Simulation summary

[GGA-PBEsol] RePd6Au2 in C2/m, +1% biaxial strain in the (010) plane, other dimensions held: reflectance at 589 nm = 69.02 %, refractive index at 589 nm = 2.822, extinction coefficient at 589 nm = 4.672, refractive index at 193 nm = 1.125, extinction coefficient at 193 nm = 1.624